[r2SCAN+U] Pu6VO12 (P-1): plutonium 6d occupation number per atom = 1.3, centroid of the occupied Pu 6d PDOS (EF = 0) = -5.10 eV, plutonium 5f occupation number per atom = 5.0, centroid of the occupied Pu 5f PDOS (EF = 0) = -1.99 eV, vanadium 3d occupation number per atom = 3.1, centroid of the occupied V 3d PDOS (EF = 0) = -2.76 eV
[DFT-r2SCAN] La6RuRh2Pd (R3): elastic constant C15 = 2.4 GPa
[DFT-r2SCAN] tetragonal V2Al5 (P4/mbm): shear modulus G = 81.5 GPa, Young modulus = 194 GPa, Poisson's ratio = 0.19, crystal density = 3.50 g cm⁻³, inverse volume compressibility = 104 GPa, A^U = 0.12
[r2SCAN+U] monoclinic MnAsO4 (P21/c): magnetization M = 0.7 μB per atom
[r2SCAN+U shifted to the HSE06 gap] monoclinic Co3OF5 (P21): n(589 nm) at 38° from c = 1.74, index of refraction for b-polarized light (589 nm) = 1.96, n (λ = 589 nm, E at 36° to a) = 2.00
[DFT-r2SCAN] MnPt12In3 (P4/mmm): first-neighbor distance r(Mn–Pt) = 2.76 Å, first-neighbor distance r(Pt–Pt) = 2.76 Å, first-neighbor distance r(Pt–In) = 2.82 Å
[DFT-r2SCAN] tetragonal IrPd2Pt (P4mm): Ir-5d N(EF) per eV per Ir atom = 2.07, Pd-4d N(EF) per eV per Pd atom = 1.06, Pt-5d N(EF) per eV per Pt atom = 1.24
[DFT-r2SCAN] orthorhombic GdNiSi2 (Cmcm): electronic DOS at the Fermi energy = 0.35 per eV per atom